{"compound": "CrRe2N2(013) surface", "space_group": "Pbcm", "method": "r²SCAN", "surface energy per unit area [J/m²]": 2.47}
{"compound": "copper(I) perrhenate (CuReO4)", "space_group": "P3121", "system": "(01-12) facet", "method": "r²SCAN", "surface energy per unit area [J/m²]": 0.20}